Simulation summary

r²SCAN predicts that Pt2Mg in I41/amd, No. 141 has a V/N of 15.4 Å3/atom.
r2SCAN+rVV10 gives PuCe2Rb3Se6 in C2/m, No. 12 a magnetic moment on the cerium atom of 1.02 μB and a magnetic moment on the plutonium atom of 4.83 μB.